We ran DFT-r2SCAN on HgZrTeO6 (space group P-31c) and found that its principal EFG component Vzz at the O site is 10.2 ×10²¹ V/m², its EFG asymmetry parameter η at the O site is 0.51, its magnitude of the O quadrupole coupling constant is 6.34 MHz and its highest O NQR frequency is 1.82 MHz.

We ran DFT-r2SCAN on Ca2PuTiN4 (calcium plutonium titanium nitride) (space group P2/m) and found that its Pu-site μ_spin magnitude (incl. SOC) is 3.29 Bohr magnetons and its total spin magnetic moment with spin-orbit coupling is 3.80 μB per formula unit.